crystal; symmetry; functional; result
tetragonal MgCu₂I₄; P4̄2m; r2SCAN+rVV10; "closest Cu–I contact distance 2.61 angstrom; closest Mg–I contact distance 2.73 angstrom"
orthorhombic BiSn₂; Fmmm; r2SCAN+rVV10; "closest Sn–Bi contact distance 3.11 angstrom; closest Sn–Sn contact distance 3.11 angstrom"